Simulation summary

compound & system & method & remark & result \\
\hline
glassy Ga$_2$O$_3$ & O atom (bonded to 4 Ga; 3.25 Å from the defect) at an O vacancy (charge 0; the missing O was bonded to 3 Ga; nearest metals Ga at 1.7 Å, Ga at 1.9 Å, Ga at 3.1 Å, Ga at 3.2 Å and Ga at 3.7 Å) & DFT (r2SCAN) & such values missed their lab check; a learned potential made the glass; includes a lasting rearrangement of the glass & ¹⁷O C_Q -2.81 MHz; EFG asymmetry parameter η 0.70 \\
a-In-Ga-O (cation ratio In:Ga = 2:1) & O atom (bonded to 3 In and 1 Ga; 3.28 Å from the defect) at an O vacancy (charge 0; the missing O was bonded to 4 In; nearest metals In at 1.9 Å, In at 2.1 Å, In at 2.2 Å, In at 2.6 Å and In at 3.6 Å) & LAK on r2SCAN geometries & such values missed their lab check; a learned potential made the glass; it may ionize in a larger cell & ¹⁷O C_Q 1.48 MHz \\
amorphous InGaZnO_x (In/Ga/Zn molar ratio 1/1/4) & O atom (bonded to 1 Ga and 3 Zn at 1.85 to 2.03 Å), quenched structure 4, no defects & DFT (r2SCAN) & such values missed their lab check; a learned potential made the glass & ¹⁷O C_Q -3.26 MHz; EFG asymmetry parameter η 0.62 \\
amorphous In-Ga-Zn oxide (In:Ga:Zn = 5:1:3) & O atom (bonded to 2 In and 3 Zn at 1.96 to 2.37 Å), defect-free, quenched sample 2 & HSE06 on r2SCAN geometries & such values missed their lab check; a learned potential made the glass & ¹⁷O C_Q 1.36 MHz \\
amorphous InGaZnO_x (In/Ga/Zn molar ratio 3/2/1) & O atom (bonded to 2 In and 1 Ga; 2.61 Å from the defect) at an O vacancy (charge +2; the missing O was bonded to 3 In and 1 Ga; nearest metals In at 2.1 Å, In at 2.5 Å, In at 2.5 Å, Ga at 2.8 Å and Ga at 3.7 Å) & HSE06 on r2SCAN geometries & such values missed their lab check; a learned potential made the glass & ¹⁷O C_Q 6.18 MHz \\
amorphous InGaZnO_x (In/Ga/Zn molar ratio 4/1/1) & O atom (bonded to 2 In and 1 Ga; to 3 In and 1 Ga without the defect; 3.63 Å from the defect) at an O vacancy holding two H (charge 0; as two H on metals; the missing O was bonded to 3 In and 1 Ga; nearest metals In at 2.2 Å, In at 2.2 Å, In at 2.2 Å, Ga at 2.3 Å and In at 3.1 Å) & HSE06 on r2SCAN geometries & such values missed their lab check; a learned potential made the glass & ¹⁷O C_Q 3.11 MHz \\
glassy InGaZnO$_4$ & O atom (bonded to 1 In, 1 Ga and 3 Zn at 1.95 to 2.64 Å), quenched structure 6, no defects & DFT (r2SCAN) & such values missed their lab check; a learned potential made the glass & ¹⁷O C_Q -2.76 MHz; EFG asymmetry parameter η 0.56 \\
amorphous In-Ga-Zn oxide (In:Ga:Zn = 1:3:6) & O atom (bonded to 4 Zn at 1.92 to 2.14 Å), defect-free, quenched sample 4 & DFT (r2SCAN) & such values missed their lab check; a learned potential made the glass & ¹⁷O C_Q -1.35 MHz; EFG asymmetry parameter η 0.56 \\
amorphous InGaZnO_x (In/Ga/Zn molar ratio 2/1/1) & O atom (bonded to 2 In, 1 Ga and 1 Zn; to 3 In and 1 Ga without the defect; 3.70 Å from the defect) at an O vacancy holding one H (charge -1; as H on metal; the missing O was bonded to 3 In and 1 Zn; nearest metals In at 2.0 Å, In at 2.1 Å, Zn at 2.3 Å, In at 2.5 Å and Zn at 3.3 Å) & LAK on r2SCAN geometries & such values missed their lab check; a learned potential made the glass; it may ionize in a larger cell; metals trap two of the electrons, and in HSE06 such forms are almost never as stable as charge +1; includes a lasting rearrangement of the glass & ¹⁷O C_Q 2.12 MHz \\
a-In-Zn-O (cation ratio In:Zn = 1:2) & O atom (bonded to 1 In and 3 Zn; 2.98 Å from the defect) at an O vacancy (charge 0; the missing O was bonded to 2 In and 2 Zn; nearest metals In at 2.0 Å, Zn at 2.0 Å, Zn at 2.1 Å, In at 2.4 Å and Zn at 3.4 Å) & LAK on r2SCAN geometries & such values missed their lab check; a learned potential made the glass; it may ionize in a larger cell; the sign means little, as η is near 1 & ¹⁷O C_Q -1.80 MHz \\
amorphous InGaZnO_x (In/Ga/Zn molar ratio 2/1/2) & O atom (neighbours Zn at 1.93 Å (which has 4 O), Zn at 1.98 Å (4 O), Zn at 2.00 Å (4 O), In at 2.11 Å (5 O); 2.29 Å from the defect) at an O vacancy (charge +2; the missing O was bonded to 1 Ga and 3 Zn; nearest metals Ga at 1.8 Å, Zn at 2.0 Å, Zn at 2.2 Å, Zn at 2.7 Å and In at 3.6 Å) & HSE06 on r2SCAN geometries & such values missed their lab check; a learned potential made the glass & ¹⁷O C_Q -2.35 MHz; EFG asymmetry parameter η 0.56 \\
amorphous In-Ga-Zn oxide (In:Ga:Zn = 4:2:3) & O atom (bonded to 1 In, 1 Ga and 1 Zn; 3.94 Å from the defect) at interstitial H (charge +1; as a hydroxyl; nearest metals Zn at 2.3 Å, Zn at 2.4 Å, In at 2.7 Å, In at 2.8 Å and Ga at 2.9 Å) & DFT (r2SCAN) & such values missed their lab check; a learned potential made the glass; the structure isn't a minimum in HSE06; includes a lasting rearrangement of the glass & ¹⁷O C_Q 4.40 MHz; EFG asymmetry parameter η 0.62 \\
a-In-Ga-O (cation ratio In:Ga = 1:1) & O atom (bonded to 2 In and 1 Ga; 2.73 Å from the defect) at an O vacancy (charge +2; the missing O was bonded to 1 In and 3 Ga; nearest metals In at 2.0 Å, Ga at 2.3 Å, Ga at 2.5 Å, Ga at 2.6 Å and Ga at 2.9 Å) & LAK on r2SCAN geometries & such values missed their lab check; a learned potential made the glass; the sign means little, as η is near 1 & ¹⁷O C_Q -4.15 MHz \\
a-In-Ga-O (cation ratio In:Ga = 3:1) & O atom (bonded to 2 In and 1 Ga at 1.85 to 2.21 Å), quenched structure 1, no defects & LAK on r2SCAN geometries & such values missed their lab check; a learned potential made the glass & ¹⁷O C_Q 4.04 MHz \\
glassy In$_2$O$_3$ & O atom (bonded to 4 In; 2.53 Å from the defect) at interstitial H (charge -1; as a hydroxyl; nearest metals In at 2.6 Å, In at 2.7 Å, In at 2.7 Å, In at 3.2 Å and In at 3.2 Å) & LAK on r2SCAN geometries & such values missed their lab check; a learned potential made the glass; it may ionize in a larger cell; metals trap two of the electrons, and in HSE06 such forms are almost never as stable as charge +1; includes a lasting rearrangement of the glass & ¹⁷O C_Q 2.77 MHz \\
a-In-Ga-O (cation ratio In:Ga = 1:2) & O atom (bonded to 3 Ga; 3.12 Å from the defect) at interstitial H (charge -1; as a hydroxyl; nearest metals Ga at 2.5 Å, In at 2.6 Å, Ga at 2.6 Å, In at 2.8 Å and Ga at 2.9 Å) & DFT (r2SCAN) & such values missed their lab check; a learned potential made the glass; metals trap two of the electrons, and in HSE06 such forms are almost never as stable as charge +1; includes a lasting rearrangement of the glass & ¹⁷O C_Q 4.66 MHz; EFG asymmetry parameter η 0.53 \\